Computed values

HSE06 with r2SCAN's spin-orbit shift run on LaOI on SnS2 finished: theoretical band gap of SnS2 = 2.46 eV, theoretical band gap of LaOI = 4.50 eV